H2 on Ir(111) at an initial Cp coverage of 1.2 nm⁻², simulation cell of 1.61 nm² in the surface plane by rev-vdW-DF2 => q_Bader(ads) -0.01 e, adsorption-induced work function shift Δφ 0.00 eV, highest harmonic vibrational frequency of the adsorbate 4226 cm⁻¹
CH2 adsorbed on the Mo(110) surface with 2.3 preadsorbed acetylacetonate ligands per nm², 1.75 nm² cell, acac: acetylacetonate by rev-vdW-DF2 (remark: the layer rearranges into a lower form than its reference) => q_Bader(ads) -0.85 e, adsorption-induced work function shift Δφ -0.12 eV, highest harmonic vibrational frequency of the adsorbate 3012 cm⁻¹